r2SCAN gives the silver indium sulfide AgIn2S4 [No. 227] a real part of the relative permittivity at 633 nm of 3.3 and an ε2 at 633 nm of 1.5.